compound	space group	system	method	remark	result
Ti2Nb4N3	Cm	Hf atom occupying a Nb lattice site (site 3 of 3), 1 in 12	r2SCAN	-	density of states within about 0.4 eV of the Fermi level 0.409 states/eV per atom
CoAsO4	C2/m	isolated sheet, 1 layer	HSE06+D3	-	calculated smallest direct gap 4.604 eV
MnPd5S	P4/mmm	V substituting for Mn, 1 in 4	PBEsol+DMFT	-	largest lasting moment of a d shell in the paramagnet 4.275 μB; largest instantaneous moment of a d shell 4.333 μB
ZrGeO4	I41/a	Te substituting for Ge, 1 in 4	PBEsol	-	substitution energy 3.57 eV
Cu2HfSe2Te	C2/m	-	PET-OMat-S (machine-learned potential)	-	bulk modulus 40 GPa
In4N3As	P3m1	(11-20) surface, 9.2 Å film	r2SCAN	-	mean distance to the nearest neighbour 2.184 Å; distance between the film's outermost nuclei 9.068 Å; shortest distance between two atoms 2.048 Å
Hf4Co7Ge6	Im-3m	Pt atom occupying a Ge lattice site, 1 in 12	r2SCAN	-	substitution energy 0.61 eV
PdNi5Se8	I-4m2	-	HISS	-	density of states within about 0.4 eV of the Fermi level 0.393 states/eV per atom
Sr3ZnPtO6	R-3c	Ga substituting for Zn, 1 in 4	r2SCAN	-	net spin moment of the cell 1 μB; largest spin moment on one atom 0.280 μB
Cd2Zn5S6Te	R3m	neutral S-site vacancy (site 5 of 6), 42-atom cell, from the pure elements	r2SCAN	-	defect formation energy 3.69 eV
HfZr2SnSe8	P-3m1	neutral Hf-site vacancy, 48-atom cell, from the pure elements	SG4	doubtful: it includes the strain energy of another functional's geometry	defect formation energy 6.03 eV
C15 TaV2	Fd-3m	Sc atom occupying a vanadium lattice site, 1 in 16	PBEsol	-	density of states within about 0.4 eV of the Fermi level 1.275 states/eV per atom
(001)-oriented AuBiAs surface	P213	6.6 Å film	PBEsol	-	ionization potential 4.64 eV
ordered Cd0.5Zn0.5Se0.5Te0.5	I212121	neutral Zn-site vacancy, 32-atom cell, from the pure elements	HSE06	doubtful: it includes the strain energy of another functional's geometry	defect formation energy 3.62 eV
(010)-oriented ordered In0.2Al0.8As0.4Sb0.6 surface	Cm	8.5 Å film	HSE06	-	calculated band gap 1.46 eV
(11-20)-oriented ordered In0.5Al0.5Te surface	R3m	8.1 Å film	HSE06	doubtful: this k-mesh is coarse for a metal	electron affinity 4.52 eV